Simulation summary

Within r2SCAN meta-GGA, missing O atom with H added, near the boundary of amorphous HfO₂ on amorphous InGaZn₄O₇ (0.2 Å deep in a-HfO₂, measured from interface 1) (remark: one site in one model; one charge is only metastable; the passivant doesn't stay bonded at the defect; includes a wider rearrangement of the stack; the same calculation in HSE06 missed its lab check) is found to have a +3/+1 CTL referenced to the VBM of amorphous InGaZn₄O₇ of 2.42 eV.

Within HISS, substitutional N on an O site with added H near the amorphous Al₂O₃/amorphous InGaZn₄O₇ interface (6.4 Å deep in a-InGaZn₄O₇, measured from interface 1) (remark: one site in one model; a metastable level in HSE06; includes a wider rearrangement of the stack; the same calculation in HSE06 missed its lab check) is found to have a +1/0 CTL referenced to the VBM of amorphous InGaZn₄O₇ of 1.02 eV.